Simulation summary

VSe$_2$ (space group P6$_3$/mmc, hexagonal) was studied in DFT (LDA), where its average DOS within approximately ±0.4 eV of the Fermi level equals 0.647 states/eV per atom, its spin polarization P close to the Fermi level equals -4.41 % and its maximum spin magnetic moment on a single atom equals 0.703 μ_B.

CsKTi$_2$O$_{12}$I$_2$ (space group C2, monoclinic) was studied in DFT-r2SCAN (remark: doubtful), where its hole eff. mass (directional harmonic avg.) equals 3.625 m₀.

Within DFT-r2SCAN, a Si$_\text{Ga}$ center (site 1 of 2) in Ga$_3$AlP$_4$ (space group C222$_1$, orthorhombic) (site fraction 1/12) is found to have a unit cell dimension a of 10.90 Å, a lattice constant b of 10.89 Å, a unit-cell parameter c of 5.435 Å, a mean dopant–neighbour distance over the 4 closest atoms of 2.285 Å and a lattice volume change on a per-atom basis of -0.845 %.

The (010) surface of Sr3Al2Si2 (space group Immm) (11.9 Å film) was studied in PET-OMat-S (machine-learned potential), where its surface energy γ equals 0.68 J m-2.